Computed values

| Crystal | Case | Functional | Remark | Result |
|---|---|---|---|---|
| elementary step IrCl3* → IrCl2* + Cl* on CO-covered Ir(111) with 7.8 preadsorbed CO per nm² | A = 1.03 nm² | harmonic transition-state theory on rev-vdW-DF2 | this method missed its lab check on clean surfaces' barriers; the layer rearranges into a higher form than its reference, and a lower one may exist; may be too fast, as any rise to the separated fragments isn't counted | log10 of the forward rate constant in s⁻¹ (200 °C) 7.1; log10 of the forward rate constant in s⁻¹ (300 °C) 8.1; log10 of the forward rate constant in s⁻¹ (400 °C) 8.7; log10 of the reaction probability per collision from the gas (300 °C, if the layer doesn't block it) 0.0 |
| the reaction Rh(acac)(cod)* → Rh(CH3C(O)CHC(CH2)O)(cod)* + H* on Rh(211) precovered with 4.5 Si per nm² | 1.78 nm² cell, acac: acetylacetonate, cod: 1,5-cyclooctadiene | harmonic transition-state theory on optB88-vdW//rev-vdW-DF2 | the same calculation in rev-vdW-DF2 missed its lab check on clean surfaces' barriers; may be too fast, as any rise to the separated fragments isn't counted | log10 of the forward rate constant in s⁻¹ (200 °C) 6.6; log10 of the forward rate constant in s⁻¹ (300 °C) 7.7; log10 of the forward rate constant in s⁻¹ (400 °C) 8.5; log10 of the reaction probability per collision from the gas (300 °C) 0.0 |
| elementary step MoO2Cl2* → MoOCl2* + O* on CH3-covered Mo(110) with 3.6 preadsorbed CH3 per nm² | A = 1.12 nm² | harmonic transition-state theory on RPBE//rev-vdW-DF2 | may be too fast, as any rise to the separated fragments isn't counted | log10 of the forward rate constant in s⁻¹ (200 °C) 12.5; log10 of the forward rate constant in s⁻¹ (300 °C) 12.6; log10 of the forward rate constant in s⁻¹ (400 °C) 12.6; log10 of the reaction probability per collision from the gas (300 °C, if the layer doesn't block it) 0.0 |
| the reaction CH3OH* → CH3O* + H* on Ru(10-15) precovered with 1.8 PhEt per nm² | 1.69 nm² cell, PhEt: ethylbenzene | harmonic transition-state theory on r²SCAN+rVV10//rev-vdW-DF2 | the same calculation in rev-vdW-DF2 missed its lab check on clean surfaces' barriers | log10 of the forward rate constant in s⁻¹ (200 °C) 10.2; log10 of the forward rate constant in s⁻¹ (300 °C) 10.6; log10 of the forward rate constant in s⁻¹ (400 °C) 10.9; log10 of the backward rate constant in s⁻¹ (300 °C, per site at unit coverages) -0.4 |